Simulation summary

one-shot HSE06 on r2SCAN+rVV10 orbitals and geometries predicts that a free-standing (001) slab of monoclinic (P21/c) ZrO2 with 6 cation layers (bare 2×1 supercell of 54 Å² with 1 Sn substituting for Zr, dopants in the surface cation layer) (remark: not checked against measurements) has a solution energy (taking up rutile SnO2 and giving off monoclinic ZrO2) of 0.282 eV per Sn.